According to BLYP+D3(BJ), the RbNaO (100) surface (P4/nmm) (8.1 Å thick film) has a computed smallest direct gap of 1.100 eV.
According to r²SCAN+D3(BJ)-ATM, a 2D sheet of SrHI (P4/nmm) (1-layer) has a computed smallest direct gap of 4.605 eV.
According to HSE06, the (100) surface of MgAg2GeSe4 (I-4) (8.9 Å film) has a computed smallest direct gap of 2.063 eV.
At the HSE06 level, the Na$_{3}$Ca$_{2}$BiO$_{6}$ (001) surface (Fddd) (10.0 Å thick film) shows a computed smallest direct gap of 3.155 eV.
At the mTASK level, the SrCa$_{4}$S$_{5}$ (100) surface (C2/m) (17.5 Å thick film) shows a computed smallest direct gap of 3.397 eV.
According to HSE06, the (110) surface of Rb2PdCl3I (Amm2) (4.1 Å film) has a computed smallest direct gap of 3.216 eV.
According to HSE12s+SOC, the (100) surface of Cs2ZnSnTe4 (I-42m) (13.5 Å film) has a computed smallest direct gap of 1.724 eV.
According to HSE06, the Ca$_{2}$Ti$_{2}$SnO$_{8}$ (110) surface (C2/m) (10.5 Å thick film) has a computed smallest direct gap of 4.889 eV.
According to HISS, the A-type Y$_{2}$O$_{3}$ (10$\bar{1}$1) surface (11.1 Å thick film) has a computed smallest direct gap of 1.629 eV. Experimentally, bulk Y2O3 (Ia-3) has a band gap of 5.6 eV (approximate value).
According to LDA, the matlockite-type BaFI (100) surface (P4/nmm) (13.8 Å thick film) has a computed smallest direct gap of 3.674 eV.
According to HSE06, the Cs$_{2}$AuBr$_{7}$ (100) surface (I4/mmm) (15.9 Å thick film) has a computed smallest direct gap of 2.160 eV.
At the TASK level, the AlBAs$_{2}$ (11$\bar{2}$0) surface (R3m) (9.2 Å thick film) shows a computed smallest direct gap of 1.394 eV.